Calculated properties

With r2SCAN meta-GGA, we obtain for a Mg3RhCu2In3(10-10) slab (#189) (19.7 Å film) an average nearest-neighbour interatomic distance of 2.710 Å, a distance between the top and bottom atomic planes of the slab of 18.32 Å and a minimum distance between any two atoms of 2.617 Å.
Calculations on the point defect Br_{Se} in CuGa2AsSe2 (#119) (1 in 10) with r2SCAN meta-GGA yield a cell length a of 4.007 Å, a unit cell dimension c of 16.90 Å, a mean dopant–neighbour distance over the 4 closest atoms of 2.690 Å and an atomic volume change ΔΩ/Ω0 of 2.108 %.
With MACE-MPA-0 (machine-learned potential), we obtain for a Ba2Ta2O7(110) slab (#12) (18.6 Å film) a surface energy of 0.48 J m-2.
Calculations on ordered SrMg0.5Zn0.5 (#160) with r2SCAN+SOC yield a DOS near EF (about ±0.2 eV) of 0.962 states/eV per atom and an average electron speed at the Fermi level of 4.410 10⁵ m/s.
With HSE06 hybrid DFT, we obtain for the (101) surface of V4MoIr5 (P4/mmm) (5.4 Å film) (remark: doubtful: it includes the strain energy of another functional's geometry) a surface energy of 2.99 J m-2.
With r2SCAN+rVV10, we obtain for the point defect Zn_{Co} in Fe5Co (#164) (25% Zn) a DOS near EF (about ±0.4 eV) of 0.982 states/eV per atom, a spin polarization near EF of -72.39 %, a net spin magnetic moment per cell of 60.07 Bohr magnetons and a maximum atom-resolved spin moment of 2.833 Bohr magnetons.
Calculations on an AgInSn2(110) slab (#123) (9.3 Å film) with MS-B86bl yield a DOS near EF (about ±0.2 eV) of 0.428 states/eV per atom.
Calculations on a sheet of AcFI2 with HISS yield a calculated max. energy gap near EF of 4.811 eV and a calculated energy gap between occupied and unoccupied states of 4.811 eV.
With mBEEF, we obtain for the neutral point defect V_{Ti} (site 3 of 3) in TaTi5C4Si2 (#164) (48-atom cell, from the pure elements) (remark: doubtful: it includes the strain energy of another functional's geometry) a defect formation energy of 7.68 eV.
Calculations on Re substituting for Mo in NbMoGe4 (C2/m) (1 in 6) with HSE06 hybrid DFT yield a DOS near EF (about ±0.4 eV) of 0.255 states/eV per atom.
With HSE06 hybrid DFT, we obtain for the (001) surface of Zr2TaGe6 (C222) (20.8 Å film) a DOS near EF (about ±0.2 eV) of 0.288 states/eV per atom.
With HSE06 hybrid DFT, we obtain for a CoPd2(100) slab (#12) (9.7 Å film) (remark: doubtful: it includes the strain energy of another functional's geometry) a surface energy of 1.57 J m-2.
Calculations on an YbZn2As2(11-20) slab (#164) (8.3 Å film) with HSE06 hybrid DFT yield a calculated minimum direct energy gap of 1.212 eV.
With r2SCAN meta-GGA, we obtain for a TiCo2P2(11-20) slab (#164) (7.2 Å film) an average nearest-neighbour interatomic distance of 2.195 Å, a distance between the top and bottom atomic planes of the slab of 5.570 Å and a minimum distance between any two atoms of 2.098 Å.
Calculations on the neutral point defect V_{La} (14-fold site) in La5Ga2Sn (#140) (32-atom cell, from the pure elements) with SevenNet-0 (machine-learned potential) yield a defect formation energy of 1.03 eV.
Calculations on the neutral point defect H_{i} in ZrIr7 (#225) (32-atom cell, Ir-rich) with mBEEF (remark: doubtful: it includes the strain energy of another functional's geometry) yield a defect formation energy of 0.73 eV.
Calculations on a Cd2Hg3S3Se2(010) slab (#44) (8.5 Å film) with DFT-LDA (remark: doubtful: it includes the strain energy of another functional's geometry) yield a surface energy of 0.37 J m-2.
Calculations on Cd substituting for Ir in NaBaIrH6 (F-43m) (1 in 4) with TASK yield a net spin magnetic moment per cell of 1 Bohr magnetons and a maximum atom-resolved spin moment of 0.091 Bohr magnetons.
With DFT-LDA, we obtain for a NbMoN2(11-20) slab (#194) (4.3 Å film) (remark: doubtful: it includes the strain energy of another functional's geometry) a surface energy of 3.24 J m-2.
With r2SCAN meta-GGA, we obtain for RbMgH2F (P4/mmm) a cell length a of 4.077 Å and a unit cell dimension c of 4.098 Å.
With HSE06 hybrid DFT, we obtain for the neutral point defect Zr_{Ti} in ScZrTiAl (#129) (32-atom cell) a DOS near EF (about ±0.4 eV) of 0.724 states/eV per atom.
With HSE06 hybrid DFT, we obtain for the neutral point defect V_{Sn} in Sr6Sn2O (#14) (36-atom cell) a calculated max. energy gap near EF of 0.443 eV and a calculated energy gap between occupied and unoccupied states of 0.000 eV.
With DFT-LDA, we obtain for Pd4Cu5 (#71) (remark: doubtful: it includes the strain energy of another functional's geometry) an E_form of -0.06 eV/atom.
Calculations on a neutral P-on-Nb antisite (site 2 of 5) in Ta3Nb5P8 (Cm) (32-atom cell) with optB88-vdW yield a DOS near EF (about ±0.4 eV) of 0.364 states/eV per atom.
With r2SCAN meta-GGA, we obtain for Ba2SrZn3O6 (#5) a volume per atom of 16.2 Å³/atom.
Calculations on MgSc2Sn2 (#127) with LAK yield an E_form of -0.40 eV/atom.
Calculations on vanadium(IV) selenide (VSe2) (#63) with DFT-LDA yield a total magnetic moment per atom of 0.28 Bohr magnetons per atom.
Calculations on Sc3Mn2IrSn2Ge (#6) with PET-OMat-S (machine-learned potential) yield a volume per atom of 18.9 Å³/atom.
Calculations on Pd2AgSe4 (Fd-3m) with DFT (PBEsol) yield a DOS near EF (about ±0.4 eV) of 0.494 states/eV per atom.
Calculations on AgAuCdO4 (#2) with r2SCAN meta-GGA (remark: doubtful) yield a mh* (harmonic average over directions) of 2.548 m_0.
Calculations on the neutral point defect In_{i} in RbNiInCl6 (#149) (27-atom cell) with r2SCAN meta-GGA yield a largest displacement magnitude among host-lattice atoms of 0.246 Å.
With DFT-LDA, we obtain for ordered Mg0.5Hg0.5Se (#8) a calculated bandgap energy of 0.44 eV.